DFT results

In$_2$Ga$_2$Al$_3$P$_7$ [R3m]; PBEsol; calculated maximum gap around the Fermi energy: 0.999 eV; calculated gap between the highest occupied and lowest unoccupied levels: 0.999 eV
BaCu$_2$Se$_2$ (11$\bar{2}$0) [P$\bar{3}$m1], slab thickness = 10.4 Å; r2SCAN; surface energy σ: 0.31 J m-2
Fr$_2$Te$_3$ (110) [Cmc2$_1$], slab thickness = 20.8 Å; rMS-RPBEl; ionization energy: 3.89 eV
wolframite-type MgMoO4 [P2/c], Ru substituting for Mg, 1 in 4; LAK (remark: doubtful: it includes the strain energy of another functional's geometry); substitution energy E$_{sub}$: 4.94 eV
HfTiSi (010) [Pnma], slab thickness = 7.3 Å; HSE06; work function: 3.75 eV
Cs$_2$AsF$_5$ (100) [I4mm], slab thickness = 6.6 Å; r2SCAN; surface energy σ: 0.18 J m-2
Ga$_5$Al$_2$P$_4$As$_3$ [R3m], Si atom occupying an Al lattice site (next to 1 As and 3 P), 1 in every 6 substituted; PBEsol+D3; calculated maximum gap around the Fermi energy: 0.966 eV; calculated gap between the highest occupied and lowest unoccupied levels: 0.000 eV
RuIr [I4$_1$/amd], Au atom occupying an Ir lattice site, 1 in every 16 substituted; PBEsol; N(E) within ~0.4 eV of E$_F$: 0.963 states/eV per atom